Simulation summary

manganese nickel bismuth sulfide (MnNi$_2$Bi$_3$S$_6$) (C2/m) by MACE-MPA-0 (machine-learned potential) -> bulk elastic modulus 72 GPa
carbon dioxide phase III by EV93 -> hole effective mass (harmonic mean over directions) 3.357 m0
Hg$_4$S$_3$Te$_3$Zn$_2$ (P3m1) by GGA-PBEsol -> formation energy per atom -0.26 eV/atom
iron aluminum germanide (FeAlGe) (P4$_2$/mmc) by r2SCAN+SOC -> theoretical E$_g$ 0.00 eV
A15 tungsten, +2% uniaxial strain along [111] by GGA-PBEsol (remark: doubtful: the average over energy may be far from the value at the Fermi level itself, and can even change the other way) -> near-Fermi-level density of states (DOS, window half-width ≈ 0.2 eV) 0.370 states/eV per atom
Sc2Cr2CSi2 (C2/m), +2% uniaxial strain along [001] by r²SCAN -> length of lattice vector a 10.38 Å, length of lattice vector b 3.459 Å, c-axis lattice parameter 6.836 Å, mass density 4.340 g/cc, mean nearest-neighbor separation 2.157 Å, shortest bond length from Cr to its first coordination sphere 1.879 Å
MoMnFeAl intermetallic (F-43m) by TM -> volume per atom 12.3 Å³/atom
manganese iron rhodium germanide (MnFeRhGe) (F-43m), -2.4% biaxial strain in the (111) plane by HSE (remark: doubtful: the cells may be in different spin or electronic states, so their differences needn't come from the stated change) -> near-Fermi-level density of states (DOS, window half-width ≈ 0.2 eV) 0.239 states/eV per atom, spin polarisation in the vicinity of the Fermi level 40.90 %, largest atomic spin magnetic moment 3.756 μB
ordered CdSe$_{0.75}$Te$_{0.25}$ (P4/mmm) by rev-vdW-DF2 -> near-Fermi-level density of states (DOS, window half-width ≈ 0.2 eV) 0.304 states/eV per atom
PdCoCu$_4$ intermetallic (Pmmm) by GGA-PBEsol -> near-Fermi-level density of states (DOS, window half-width ≈ 0.2 eV) 0.814 states/eV per atom, spin polarisation in the vicinity of the Fermi level -56.18 %, largest atomic spin magnetic moment 1.479 μB, magneto-crystalline anisotropy energy per atom (positive values indicate an easy axis) -0.015 meV atom⁻¹, MAE density (easy axis if positive) -0.203 MJ/m³, orbital moment m$_{orb}$ of the most strongly magnetic element 0.116 μB
lead zinc selenide (Pb$_3$ZnSe$_4$) (R-3m) by GFN1-xTB (tight binding) -> volume per atom 24.9 Å³/atom
lead rhenium fluoride (PbReF$_6$) (R-3) by vdW-DF -> net magnetization 0.38 μB/atom